We ran r2SCAN meta-GGA on Ba2CoF6 (I4/mmm) and found that its formation energy is -3.53 eV/atom.
When In2SnF6 (Fm-3m) is calculated with PET-MAD-S 1.6 (machine-learned potential), the formation energy is -2.32 eV/atom.